Calculations on Cs$_{2}$NaGaF$_{6}$ (space group Fm-3m, No. 225) with DFT (PBE) yield an average volume per atom of 17 Å^3/atom.

Calculations on NaScSe$_{2}$ (space group P-3m1, No. 164) with DFT (r2SCAN) yield an average volume per atom of 23 Å^3/atom.

Calculations on K6BeSi8 (space group Pa-3) with DFT (r2SCAN) yield an average volume per atom of 32 Å^3/atom.

Calculations on ScHfN$_{2}$ (space group R-3m, No. 166) with DFT (r2SCAN) yield an average volume per atom of 11 Å^3/atom.

With r2SCAN+rVV10, we obtain for Ag$_{3}$CuVO$_{4}$ (space group P-1, No. 2) an average volume per atom of 14 Å^3/atom.

With DFT (PBE), we obtain for KCuMnS$_{2}$ (space group I-4m2, No. 119) an average volume per atom of 21 Å^3/atom.

With DFT (r2SCAN), we obtain for TiP$_{2}$Se$_{3}$S$_{3}$ (space group P-1, No. 2) an average volume per atom of 25 Å^3/atom.

Calculations on Cs3Ca2H6 (space group I4/mmm) with DFT (PBE) yield an average volume per atom of 25 Å^3/atom.

Calculations on RbScCl$_{3}$ (space group P6$_{3}$/mmc, No. 194) with r2SCAN+D3 yield an average volume per atom of 26 Å^3/atom.

With DFT (r2SCAN), we obtain for LiMn$_{2}$FeC (space group P4/mmm, No. 123) an average volume per atom of 13 Å^3/atom.

With r2SCAN+U, we obtain for Ba$_{2}$CuUO$_{6}$ (space group I4/m, No. 87) an average volume per atom of 15 Å^3/atom.

With r2SCAN+rVV10, we obtain for CsTlSn$_{2}$Te$_{6}$ (space group P1, No. 1) an average volume per atom of 39 Å^3/atom.

Calculations on EuYAl2O6 (space group Pmc21) with DFT (r2SCAN) yield an average volume per atom of 10 Å^3/atom.

Calculations on Rh$_{2}$OsO$_{6}$ (space group P4$_{2}$/mnm, No. 136) with DFT (r2SCAN) yield an average volume per atom of 10 Å^3/atom.

Calculations on Sr2Cr(BO3)2 (space group C2/m) with r2SCAN+rVV10 yield an average volume per atom of 13 Å^3/atom.

With r2SCAN+rVV10, we obtain for Be$_{2}$SiF$_{8}$ (space group P-3m1, No. 164) an average volume per atom of 9 Å^3/atom.